| Compound | Symmetry | System | Method | Remark | Result |
|---|---|---|---|---|---|
| Co9Ag7 | P3m1 | Ni substituting for Co (site 8 of 9), 11.1% Ni | WC | - | average DOS within approximately ±0.4 eV of the Fermi level 0.835 states/eV per atom; spin polarization near the Fermi level -60.45 %; total spin magnetic moment of the cell 14.37 Bohr magnetons; maximum atom-resolved spin moment 1.774 Bohr magnetons |
| AuCl2 | Cmce | - | HSE06+D3(BJ) | - | average DOS within approximately ±0.4 eV of the Fermi level 0.371 states/eV per atom |
| MgPd₂Ga | P4/mmm | neutral gallium vacancy (V_Ga), supercell of 32 atoms | HSE06 | - | average DOS within approximately ±0.4 eV of the Fermi level 0.317 states/eV per atom |
| Y2Rh3Au | R-3m | - | r2SCAN+SOC | - | average DOS within approximately ±0.4 eV of the Fermi level 0.736 states/eV per atom |
| CuGa₅ | I4/mcm | - | TM | doubtful | average DOS within approximately ±0.4 eV of the Fermi level 0.332 states/eV per atom |
| Zr₃Te | P4/mmm | selenium-on-tellurium substitution (Se_Te), 1 in every 8 substituted | r2SCAN+SOC | - | average DOS within approximately ±0.4 eV of the Fermi level 0.832 states/eV per atom |
| Y₄Rh₃Pd | P4/mmm | neutral rhodium-on-palladium antisite defect (Rh_Pd), supercell of 32 atoms | HSE06 | - | average DOS within approximately ±0.4 eV of the Fermi level 0.426 states/eV per atom |
| Sc₄RuRh₂Sn | R-3m | neutral scandium-on-ruthenium antisite defect (Sc_Ru), supercell of 32 atoms | r2SCAN+SOC | - | average DOS within approximately ±0.4 eV of the Fermi level 0.586 states/eV per atom |
| Sr₄Pt₂Cu₆PbAs₇ | Cm | two widely spaced dopants | r2SCAN+rVV10 | - | average DOS within approximately ±0.4 eV of the Fermi level 0.352 states/eV per atom |
| face-centered cubic palladium | - | substitutional tungsten (W_Pd), 1 in every 27 substituted | AM05 | - | average DOS within approximately ±0.4 eV of the Fermi level 1.419 states/eV per atom |
| Co₂AlGe | P4/mmm | silicon-on-germanium substitution (Si_Ge), 1 in every 8 substituted | r2SCAN | - | average DOS within approximately ±0.4 eV of the Fermi level 0.476 states/eV per atom |
| ZrNbMoIr | F-43m | neutral Zr-on-Ir antisite, 32-atom cell | PBEsol | - | average DOS within approximately ±0.4 eV of the Fermi level 0.517 states/eV per atom |
| CrZrCN | R3m | neutral zirconium vacancy (V_Zr), supercell of 28 atoms | HSE06 | not the ground state | average DOS within approximately ±0.4 eV of the Fermi level 0.148 states/eV per atom; spin polarization near the Fermi level 86.93 %; total spin magnetic moment of the cell 17 Bohr magnetons; maximum atom-resolved spin moment 2.678 Bohr magnetons |
| Pt5Ni3Cu8 | C2/m | Pd substituting for Pt (site 1 of 3), 1 in 15 | HISS | - | average DOS within approximately ±0.4 eV of the Fermi level 0.321 states/eV per atom |
| HfTi₃N | Pmn2₁ | - | r2SCAN | - | average DOS within approximately ±0.4 eV of the Fermi level 0.721 states/eV per atom |
| La₂Ir₄CuGa₃ | P-4m2 | neutral iridium vacancy (V_Ir) (site 2 of 3), supercell of 30 atoms | r2SCAN | - | average DOS within approximately ±0.4 eV of the Fermi level 0.456 states/eV per atom |